First-principles data

* atomic F adsorbed on Pt(111), with a quarter layer of O in fcc hollows (2×2), areal density of adsorbates: 0.94 nm⁻²: r2SCAN+rVV10 (remark: the program warned about an electronic state) shortest bond length between an F atom of the adsorbate and an Pt atom of the surface 1.96 Å